Task: estimate the DFT (r2SCAN) result for monoclinic MnAg2F6 (No. 12).
Answer: highest spin moment of any atom 2.882 Bohr magnetons

Task: estimate the PET-MAD-S 1.6 (machine-learned potential) result for the (110) surface plane of tetragonal InFrO2 (No. 122) (15.7 Å film).
Answer: surface energy per unit area 0.75 J/m2

Q: What does DFT (r2SCAN) give for an Al_{Ga} center (14-fold site) in rhombohedral Ga3Co4Mn (No. 166) (1 in 12) (remark: doubtful: the average over energy may be far from the value at the Fermi level itself, and can even change the other way)?
A: The spin polarization near EF is 17.12 %.

Q: What does DFT (r2SCAN) give for a Si_{Ge} center in hexagonal ordered SrZnGe0.5Sn0.5 (No. 187) (1 in 4)?
A: The lattice parameter along the a axis is 4.471 Å, the lattice parameter c is 9.126 Å, the ⟨d⟩ from the doped site to its 3 NNs is 2.545 Å and the relative change in mean atomic volume is -0.280 %.

Q: What does r²SCAN+D4+SOC give for monoclinic ordered In0.75Ga0.25Te0.125Se0.875 (No. 8) (remark: doubtful: it includes the strain energy of another functional's geometry)?
A: The E_form is -0.63 eV atom⁻¹.

Task: estimate the vdW-DF2 result for triclinic PbIn7O12 (No. 1) (middle pair) (remark: doubtful: it includes the strain energy of another functional's geometry).
Answer: pair interaction energy E_int (negative values indicate attraction) -0.093 eV

Task: estimate the optB88-vdW result for trigonal AlBaAsPO8 (No. 156) (remark: doubtful: it includes the strain energy of another functional's geometry).
Answer: formation energy referenced to the P-3m1 phases of BaAlP2O8 and BaAlAs2O8 14.34 meV/atom

Q: What does DFT (r2SCAN) give for monoclinic Zn4Cd2Mg6Te3S9 (No. 6)?
A: The directional harmonic mean hole mass ⟨1/mh*⟩⁻¹ is 0.462 m0.

Task: estimate the hybrid DFT (HSE06) result for the (11-20) surface plane of rhombohedral CuSr (No. 166) (4.3 Å film) (remark: doubtful).
Answer: density of states N(E) averaged over approximately EF ± 0.2 eV 0.428 states/eV per atom

Q: What does hybrid DFT (HSE06) give for the (010) surface plane of monoclinic ordered Sr0.5Ca0.5O2 (No. 12) (4.7 Å film)?
A: The mean nearest-neighbour distance is 1.771 Å, the film thickness measured between the outermost atomic centers is 2.456 Å and the shortest interatomic distance is 1.470 Å.

Q: What does DFT (r2SCAN) give for a (11-20) film of CoCuSn4 (about 9 Å thick ({110} on the underlying cubic axes))?
A: The E_vac − EF is 4.34 eV.

Q: What does WC give for the (11-20) surface plane of trigonal Pd2ZrBaSb2 (No. 164) (4.6 Å film)?
A: The theoretical smallest direct gap is 0.466 eV.